First-principles data

non-crystalline InGaZnO4, O atom (bonded to 2 In and 2 Zn; 2.81 Å from the defect) at an O vacancy holding one H (charge -1; as H on metal; the missing O was bonded to 3 In and 1 Ga; nearest metals Ga at 1.5 Å, Zn at 1.9 Å, Ga at 2.2 Å, Zn at 3.2 Å and Ga at 3.3 Å); HSE06 on r2SCAN geometries (remark: such values missed their lab check; a learned potential made the glass; metals trap two of the electrons, and in HSE06 such forms are almost never as stable as charge +1); ¹⁷O NMR quadrupolar coupling parameter C_Q: 4.01 MHz